Simulation summary

| compound | case | method | remark | net s spin on the atom (in its PAW sphere) [electrons] | net p spin on the atom (in its PAW sphere) [electrons] | net d spin on the atom (in its PAW sphere) [electrons] |
|---|---|---|---|---|---|---|
| amorphous Ga-Zn oxide (Ga:Zn = 1:5) | Zn atom (neighbours O at 1.98, 2.01 and 2.02 Å; nearest metal Zn at 2.58 Å; 1.64 Å from the defect) with the most spin in its sphere at an O vacancy (charge +1; the missing O was bonded to 4 Zn; nearest metals Zn at 1.6 Å, Zn at 2.1 Å, Zn at 2.7 Å, Zn at 2.7 Å and Ga at 3.2 Å) | LAK on r2SCAN geometries | a learned potential made the glass; this form is never the stable one in HSE06 | 0.065 | 0.055 | 0.013 |